First-principles data

When the surface reaction CH₂CH* + O* ⟶ CH₂C* + OH* on the Mo(321) slab is calculated with r2SCAN+rVV10//rev-vdW-DF2 (remark: the same calculation in rev-vdW-DF2 missed its lab check), the activation barrier from the separately adsorbed reactants is 1.21 eV. When the formation of [AsCl₂(OH)₂]⁻ from [AsCl₂(OH)] and H₂O in aqueous solution with release of H⁺ is calculated with LC-ωPBE-D3(BJ)/SMD//B3LYP-D4 with no outer waters and a literature proton hydration energy (remark: the same calculation in ωB97M-V/SMD missed its lab check; the method's mean absolute error on like measurements is 4.1 log units), the pKa at 25 °C is 3.9. When the fluorine-on-oxygen substitutional defect in InGaZnO₄ (amorphous) is calculated with r2SCAN (remark: a learned potential made the glass; not checked against measurements), the standard deviation over sites of the reaction energy of filling the O vacancy (from ½F2, charge 0 when empty and +1 when filled, Fermi level at the conduction band minimum) is 0.39 eV and the standard deviation over sites of the reaction energy of filling the O vacancy (from ½F2, charge +2 when empty and +1 when filled, Fermi level at the conduction band minimum) is 0.46 eV. We ran r2SCAN+rVV10 on adsorbed CCl₄ on hydroxylated alpha-Al₂O₃(0001), 15.3 bridging OH/nm² (molecularly adsorbed at 0.73 per nm²) and found that its shortest hydrogen bond (O-H···Cl, from the surface's H to the acceptor) is 2.56 Å and its largest change in C-Cl bond length on adsorption is 0.010 Å. When CH₃CHCH_ad on N-term. ε-TaN(101̄1) is calculated with RPBE//rev-vdW-DF2 (remark: the same calculation in rev-vdW-DF2 missed its lab check), the formation energy (against CH4(g) and H2(g)) is 2.53 eV. When gaseous CBr3⁻ (singlet, anion of: tribromomethyl radical) is calculated with ωB97X-D3(BJ), the C-Br distance (center to ligand) is 2.025 Å and the Br-C-Br angle is 103 degrees. We ran B2GP-PLYP-D3(BJ)//ωB97X-D3(BJ) on the unimolecular decomposition of HfF₂Cl₂(g) to HfF₂Cl(g) and Cl(g) (remark: not checked against measurements) and found that its bond dissociation energy at 0 K is 5.28 eV. We ran r2SCAN-D4//ωB97X-D3(BJ) on the gas-phase dissociative ionization e⁻ + GeMeBr3 → GeMeBr2 + Br⁺ + 2 e⁻ (remark: not checked against measurements) and found that its thermochemical threshold energy at 0 K is 15.11 eV. When Pca2₁ HfO₂ with 3.12% Cd on cation sites, compensated by vacancies on 1.56% of O sites (at zero stress, one Hf₃₁CdO₆₃ SQS realization, spatially uniform switching, roles of polar and spacer layers exchanged) is calculated with HSE06 on r2SCAN+rVV10 geometries (remark: another path to the same state is lower), the calculated band gap (at the transition state) is 4.77 eV. When the homogeneous gas-phase silylation step MoCl₄ + Si₂H₆ → Mo(SiH₃)Cl₃ + SiH₃Cl is calculated with ωB97X-D3(BJ), the Mo-Cl distance (reacting bond in the first reactant) is 2.22 Å, the Mo-Cl Mayer bond order (reacting bond in the first reactant) is 1.12, the Hirshfeld charge on the Mo in the first reactant is 0.61 e, the Si-Si distance (reacting bond in the second reactant) is 2.33 Å, the Si-Si Mayer bond order (reacting bond in the second reactant) is 0.95 and the Hirshfeld charge on the Si at the reaction site in the second reactant is 0.2 e. When a Cl atom (in AlCl2; bonded to Al, and to Zr of the surface) of reacted AlCl3 (split into AlCl2 (on O and Zr) and Cl (on Zr)) on bare (1̄11) surface of monoclinic ZrO₂ (coverage = 0.75/nm2) is calculated with PBEsol ΔSCF on r2SCAN+rVV10 geometries (remark: not checked against measurements; other products may be lower), the core-level Cl 2p3/2 binding-energy shift (relative to Cl bonded to Al in gaseous AlCl3) is -2.13 eV. When Co adsorbed on free-standing single-layer 2H-MoTe₂ is calculated with rev-vdW-DF2 (remark: the same atoms are lower as another defect; not checked against measurements), the binding energy of the free neutral atom to the sheet (positive if bound) is 2.37 eV. When SiH₂Cl₂ on hydroxylated wz-ZnO(101̄0) (3.0 terminal OH, 3.0 bridging OH, 3.0 H₂O per nm²) (molecularly adsorbed at 0.75 per nm²) is calculated with HSE06-D3//r2SCAN+rVV10 (remark: not checked against measurements; at best metastable, as a reacted form is lower in r2SCAN+rVV10), the adsorption energy (negative if bound) is -1.12 eV. We ran r2SCAN+rVV10 on the reaction [C5H7O2]* + MoCp2H2 → H* + [C5H7O2]MoH(C5H5)2 (MoCp2H2 = bis(cyclopentadienyl)dihydridomolybdenum) at a full inhibitor layer of acetylacetone (enol) (bound by Hacac + NH2* → C5H7O2* + NH3; 3.4 per nm²), less one molecule per cell, on amorphous Si₃N₄ surface with 4.3 NH₂ nm⁻² and 4.3 NH nm⁻² (in-plane cell area 1.16 nm²) (remark: a spectator ligand has slipped on or left its metal; an unconfirmed saddle; one patch of a glass that a learned potential made; the slab has a lower form) and found that its Bader charge of the reacting Si atom at the transition state is 3.12 e, its Bader charge of the reacting O atom at the transition state is -1.37 e, its Bader charge of the reacting Mo atom at the transition state is 1.39 e and its Bader charge of the reacting H atom at the transition state is -0.37 e. We ran r2SCAN+rVV10+SOC on N on an outer site of S in free-standing monolayer TiS3 (remark: such values missed their lab check) and found that its transition level above valence band (+1/0) is -0.51 eV, its transition level below conduction band (+1/0) is 1.03 eV, its transition level relative to the vacuum level (+1/0) is -6.09 eV, its transition level above valence band (0/-1) is 0.32 eV, its transition level below conduction band (0/-1) is 0.20 eV and its transition level relative to the vacuum level (0/-1) is -5.27 eV. When the unimolecular decomposition of the free WF₃Cl₃ cation to Cl + WF₃Cl₂⁺ is calculated with ωB97M-V//ωB97X-D3(BJ) (remark: not checked against measurements), the dissociation energy at 0 K is 0.58 eV. We ran r2SCAN+rVV10 on a polar Pca2_1 Hf₀.₅Zr₀.₅O₂(111) slab between the (0001) faces of two ruthenium electrodes shorted together (6 cation planes thick, ordered alloy, hcp Ru strained to fit the film, abrupt single-domain model, polarization counted from cubic fluorite, polarized from bottom to top, with one O vacancy just under cation plane 6 from the bottom (by its place in the cubic fluorite), on a site that is threefold in the bulk, one per 45 Å², neutral cell) (remark: not checked against measurements) and found that its vacancy formation energy (relative to O2 at 0 K, uncorrected) is 5.17 eV, its number of electrons that the defect gives the bottom electrode's own atoms (Bader) is 0.09 and its number of electrons that the defect gives the top electrode's own atoms (Bader) is 0.51. We ran rev-vdW-DF2 on the NH₃ adsorbate on Ru(101̄1) and found that its zero-point energy change on adsorption is 0.1 eV, its net Bader charge on the adsorbate is 0.14 e, its work function change on adsorption (one adsorbate per 0.93 nm²) is -1.00 eV and its highest harmonic wavenumber of the adsorbate is 3445 cm-1. We ran r2SCAN-D4/SMD//B3LYP-D4 on the aqueous cleavage of the Si-O bond of SiH2(SiH3)-OH (a cluster model of silicon) by HF (3 further explicit waters, etchant at 1 mol/L, associative path) (remark: this method missed its lab check; in ωB97M-V/SMD it lies below a neighboring minimum, so is no barrier from that side) and found that its Gibbs energy of the first transition state relative to the separated reactants (Si-F forms and 2 H transfers, 25 °C) is 46.9 kJ/mol and its Gibbs energy of the second transition state relative to the separated reactants (2 H transfers, 25 °C) is 44.8 kJ/mol. We ran transition-state theory on ωB97M-V//r2SCAN+rVV10 on RuO4 adsorbed on a-MoO₃ surface (4.1 OH nm⁻²) representing the native oxide of molybdenum (supercell area 1.46 nm², p_gas = 10 Pa) (remark: not checked against measurements; one patch of a glass that a learned potential made) and found that its log10 of the equilibrium fractional coverage by the intact molecule, ignoring reactions (250 °C) is -7.4. When the (Hᵢ + Oᵢ) complex in monoclinic hafnium oxide (ground-state configuration in each charge state) is calculated with HSE06 (remark: the pair may not be bound; the supercell may bias an open shell's anisotropy; not checked against measurements), the transition level above the valence band top at a hydrostatic volume change of -1.5% (+2/+1) is 0.490 eV, the transition level above the valence band top at a hydrostatic volume change of +1.5% (+2/+1) is 0.699 eV, the transition level above the valence band top at -2% biaxial strain in the (001) plane (+2/+1) is 0.574 eV, the transition level above the valence band top at +2% biaxial strain in the (001) plane (+2/+1) is 0.679 eV, the transition level above the valence band top at -1% strain under uniaxial stress along [100] (+2/+1) is 0.565 eV and the transition level above the valence band top at +1% strain under uniaxial stress along [100] (+2/+1) is 0.622 eV. We ran RPBE//rev-vdW-DF2 on H loss from adsorbed Si₃H₈ to give SiH₃SiH₂SiH₂* and H* on the Ni/Si termination of NiSi(111) in the presence of preadsorbed Si (2.6 atoms nm⁻²) (slab cell with a surface area of 1.16 nm²) and found that its reverse activation barrier from the separately adsorbed products is 1.61 eV and its energy of the transition state relative to the gas-phase reactant is 1.09 eV. We ran r2SCAN-D4/SMD//B3LYP-D4 with 12 explicit outer waters on the reaction of [Ti(OH)₄(H₂O)₂] with C₁₀H₁₆N₂O₈ in water to give [Ti(C₁₀H₁₂N₂O₈)(H₂O)] and 5 H₂O (ligand, in any protonation state: ethylenediaminetetraacetate) (remark: not checked against measurements, and ωB97M-V/SMD's mean absolute error on binding constants is 1.8 log units) and found that its log10 of the equilibrium constant at 25 °C is 18.7. When initially bare rutile SnO2(110), after adsorbing 1.6 HCl per nm² (1.29 nm² cell) is calculated with r2SCAN+rVV10 (remark: from a provisional projection; sensitive to the slab's thickness), the mean ICOHP of the intact back bonds to Sn before the modification (surface O bonded to 1 H of the added atoms) is -6.07 eV and the mean ICOHP of the intact back bonds to Sn after the modification (surface O bonded to 1 H of the added atoms) is -4.16 eV.